DFT results

Formula & Symmetry & Case & Method & Work function [eV] \\
\hline
iron germanide (FeGe) & C2/m & (010) face & DFT (r2SCAN) & 4.8 \\